Simulation summary

r²SCAN gives an O atom (bonded to 1 Ga and 3 Zn; 3.43 Å from the defect) at an O vacancy holding one H (charge -1; as H on metal; the missing O was bonded to 3 In and 1 Ga; nearest metals Ga at 1.5 Å, Zn at 1.9 Å, Ga at 2.2 Å, Zn at 3.2 Å and Ga at 3.3 Å) in non-crystalline InGaZnO4 (remark: not checked against measurements; a learned potential made the glass; metals trap two of the electrons, and in HSE06 such forms are almost never as stable as charge +1; without the cell's charged background, about 0.2 eV higher per unit of positive charge; with the core hole its sign may differ) an O 1s binding energy shift without final-state effects, relative to the O average in the defect-free film of -0.30 eV and an initial-state O 1s core-level shift (CLS) from the same atom's binding energy in the pristine structure of -0.26 eV.
PBE0-D3(BJ) on r²SCAN+rVV10 geometries gives the reaction Si-C + NH3 → Si-NH2 + H-C of one molecule with one Si-C bond in amorphous Si36N22C28H54 (SiCN:H, [H] = 39 at.%) (one typical site, d(Si–C) = 1.85 Å, ∠Si–C–X = 106°, 110° and 116° to this bond, attacked Si coordination 1 H + 1 N + 2 C, leaving C coordination 1 H + 3 Si) (remark: not checked against measurements; the glass is a bond-switching model) a pre-reactive complex energy relative to the separated reactants (free molecule and empty glass) of -0.36 eV.
r²SCAN-D4//PBE0-D3(BJ) gives the gas-phase reaction Si(NHtBu)4 → Si(NH2)(NHtBu)3 + Me2C=CH2 (remark: not checked against measurements) a reaction enthalpy change, ΔH_rxn (298 K) of 60.4 kJ mol⁻¹.
RPBE on rescaled rev-vdW-DF2 geometries gives a substitutional Al impurity at a lattice site 4.1 Å beneath the (111) surface of Cu (remark: the same calculation in rev-vdW-DF2 missed its lab check on pure metals) an energy to replace one copper atom with aluminum using the elemental solids as reservoirs of -0.70 eV.
HSE06-D3(BJ)//r²SCAN+rVV10 predicts that the etch step (*Si)SiHCl2 → *SiH + SiCl2(g) (SiCl2 leaving) on hydrogen-terminated silicon (111) with one Si-H bond per top-layer atom (supercell cross-section 1.15 nm²) (remark: not checked against measurements) has a reaction energy (to the adsorbed products, before desorption) of 1.59 eV.
r²SCAN predicts that substitutional Rh on the Ru site in amorphous Ru70Ta30 (averaged over the different sites) (remark: not checked against measurements; a learned potential made the glass) has a substitutional energy with respect to bulk rhodium and bulk ruthenium of -0.28 eV.
r²SCAN-D4//ωB97X-D3(BJ) gives the gas-phase dissociative ionization e⁻ + C6F14 → n-C4F9⁺ + C2F5 + 2 e⁻ (parent molecule: perfluorohexane) a thermodynamic threshold (T = 0 K) of 12.27 eV.
PBEsol on HSE06 geometries gives S on O's site in bixbyite In2O3 in Ia-3 (charge +3, spin 1/2, about C1 symmetry, nucleus: S with 1 O at 1.59 Å and 3 In at 2.51 to 2.63 Å, part of the defect and with the most spin) (remark: this charge is never the stable one; the isotropic part lacks core polarization) an isotropic hyperfine parameter a for ³³S of 23.0 MHz and a uniaxial hyperfine constant (A∥ − a)/2 of sulfur-33 of 40.8 MHz.
r²SCAN+rVV10 gives the reaction B-N + H2 → B-H + H-N of one molecule with one B-N bond in amorphous SiBCN with 8 at.% H (Si28B24N54C8H10 model) (at one 1.49 Å bond picked as typical, with the attacked B bonded to 2 N and 1 C, and the leaving N to 1 B and 2 Si at angles of 104° and 129° to the bond, in the product) (remark: the glass is a bond-switching model) a leaving-group distance d(B–N_lg) at the attacked B of 2.68 Å, a B(attacked)–H(attacking, from the molecule) distance of 1.20 Å, an interatomic distance between the reacting molecule's attacking H and the migrating H of 2.07 Å and a d(N_leaving–H_transferred) of 1.02 Å.
r²SCAN predicts that cubic nickel monoaluminide (NiAl) in Pm-3m, No. 221 (under [100] uniaxial tensile stress) has a transverse strain perpendicular to the loading direction and to [010] at 30% tensile strain of -9.6 %, a transverse strain perpendicular to the loading direction and to [010] at 32.5% tensile strain of -9.9 %, a transverse strain perpendicular to the loading direction and to [010] at 35% tensile strain of -10.2 % and a transverse strain perpendicular to the loading direction and to [010] at 37.5% tensile strain of -10.4 %.
RPBE//rev-vdW-DF2 predicts that the surface reaction CH3NCH(ads) → CH3NC(ads) + H(ads) on C49-TiSi2(021) with Si termination (lattice parameters a < c < b) has a reaction barrier measured from the adsorbed reactant of 0.96 eV.
r²SCAN-D4//ωB97X-D3(BJ) predicts that electron-induced dipolar dissociation (DD) of an isolated As(SiH3) molecule into [SiH3]⁺ and As⁻ (remark: not checked against measurements) has a thermodynamic threshold (T = 0 K) of 9.93 eV.
RPBE//rev-vdW-DF2 predicts that the reaction Ru(dmbd)(CO)3* → Ru(CH3C(CH)C(CH2)CH3)(CO)3* + H* on Ru(0001) precovered with 7.5 NH per nm² (1.59 nm² cell, dmbd: 2,3-dimethylbutadiene) (remark: it binds differently on the clean surface) has an E_TS(covered) − E_TS(clean), both relative to the gas phase of 1.84 eV.
HSE06-D3(BJ)//r²SCAN+rVV10 gives a full inhibitor layer of pivalic acid (bound by tBuCOOH + OH* → C5H9O2* + H2O) on a-HfO2 with a surface OH coverage of 6.7 per nm² (grafting density 3.3 molecules/nm², 1.19 nm² simulation cell) (remark: r2SCAN+rVV10 missed its lab check on layers' densities and losses; one patch of a glass that a learned potential made) an average ΔE of reaction per molecule of -0.80 eV and an adsorption reaction energy of the weakest-bound molecule in the layer (negative = exothermic) of -0.70 eV.
B2GP-PLYP-D3(BJ)//ωB97X-D3(BJ) gives the gas-phase dissociative ionization e⁻ + ZnCl2(NMe3) → ZnCl(NMe3)⁺ + Cl + 2 e⁻ (remark: not checked against measurements) a thermodynamic threshold (T = 0 K) of 10.34 eV.
B2GP-PLYP-D3(BJ)//ωB97X-D3(BJ) predicts that gaseous SbHBr (name: bromohydridoantimony) (remark: not checked against measurements) has an IE_v of 8.31 eV, an adiabatic IE of 8.28 eV, a vertical EA of 1.48 eV, an adiabatic electron affinity of 1.64 eV and a negative-ion vertical detachment energy of 1.67 eV.